Computed values

1. arsenopyrite iron arsenic sulfide, (010)-oriented surface, film thickness 5.6 Å: LDA (remark: doubtful) ionization potential 5.13 eV